Simulation summary

- Ba4SiAs4 (space group P4_2/nmc, no. 137): r²SCAN+rVV10 field gradient Vzz (As) 19.3 ×10²¹ V/m², field gradient's asymmetry (As) 0.32, quadrupole coupling size (As) 145 MHz, highest NQR line (As) 73.9 MHz
- Zn2Pt2RhMgY3 (space group Amm2, no. 38): r²SCAN field gradient Vzz (Mg) -0.96 ×10²¹ V/m², field gradient's asymmetry (Mg) 0.35, quadrupole coupling size (Mg) 4.64 MHz, highest NQR line (Mg) 1.36 MHz, field gradient Vzz (Rh) -9.34 ×10²¹ V/m², field gradient's asymmetry (Rh) 0.82
- ReWNb3 (space group Cmcm, no. 63): r²SCAN field gradient Vzz (W) -2.24 ×10²¹ V/m², field gradient's asymmetry (W) 0.04, field gradient Vzz (Re) 0.20 ×10²¹ V/m², field gradient's asymmetry (Re) 0.21, quadrupole coupling size (Re) 9.16 MHz, highest NQR line (Re) 2.73 MHz
- ScCuBaTeSe2 (space group Cmcm, no. 63): r²SCAN+rVV10 field gradient Vzz (Ba) 2.66 ×10²¹ V/m², field gradient's asymmetry (Ba) 0.06, quadrupole coupling size (Ba) 15.2 MHz, highest NQR line (Ba) 7.59 MHz, field gradient Vzz (Cu) 1.32 ×10²¹ V/m², field gradient's asymmetry (Cu) 0.55
- Ti6TaBi (space group Amm2): r²SCAN field gradient Vzz (Ta) -12.3 ×10²¹ V/m², field gradient's asymmetry (Ta) 0.13, quadrupole coupling size (Ta) 944 MHz, highest NQR line (Ta) 202 MHz, field gradient Vzz (Bi) -7.93 ×10²¹ V/m², field gradient's asymmetry (Bi) 0.87
- IrSrAs2 (space group Cmcm, no. 63): r²SCAN field gradient Vzz (Sr) -0.58 ×10²¹ V/m², field gradient's asymmetry (Sr) 0.76, quadrupole coupling size (Sr) 4.27 MHz, highest NQR line (Sr) 0.678 MHz
- Ag2Ca4Ge (space group R-3m, no. 166): r²SCAN field gradient Vzz (Ag) -1.26 ×10²¹ V/m², field gradient's asymmetry (Ag) 0.00, field gradient Vzz (Ge) 0.09 ×10²¹ V/m², field gradient's asymmetry (Ge) 0.00, quadrupole coupling size (Ge) 0.444 MHz, highest NQR line (Ge) 0.074 MHz
- Rh2V3 (space group I4/mmm, no. 139): r²SCAN field gradient Vzz (Rh) -0.97 ×10²¹ V/m², field gradient's asymmetry (Rh) 0.00
- BaYSn3 (space group Cmcm): r²SCAN field gradient Vzz (Ba) -4.80 ×10²¹ V/m², field gradient's asymmetry (Ba) 0.45, quadrupole coupling size (Ba) 27.4 MHz, highest NQR line (Ba) 14.2 MHz, field gradient Vzz (Y) 1.48 ×10²¹ V/m², field gradient's asymmetry (Y) 0.02
- Cu2BaO2 (space group I4_1/amd, no. 141): r²SCAN field gradient Vzz (Ba) -8.49 ×10²¹ V/m², field gradient's asymmetry (Ba) 0.00, quadrupole coupling size (Ba) 48.5 MHz, highest NQR line (Ba) 24.2 MHz, field gradient Vzz (Cu) -9.89 ×10²¹ V/m², field gradient's asymmetry (Cu) 0.52
- Ca2TlNaO4 (space group Imma, no. 74): r²SCAN field gradient Vzz (Na) -0.94 ×10²¹ V/m², field gradient's asymmetry (Na) 0.14, quadrupole coupling size (Na) 2.38 MHz, highest NQR line (Na) 1.19 MHz, field gradient Vzz (Tl) -28.3 ×10²¹ V/m², field gradient's asymmetry (Tl) 0.11
- Ga4Cu4Ca3 (space group I-43m, no. 217): r²SCAN field gradient Vzz (Ca) -3.66 ×10²¹ V/m², field gradient's asymmetry (Ca) 0.00, quadrupole coupling size (Ca) 3.61 MHz, highest NQR line (Ca) 0.774 MHz, field gradient Vzz (Cu) -1.45 ×10²¹ V/m², field gradient's asymmetry (Cu) 0.00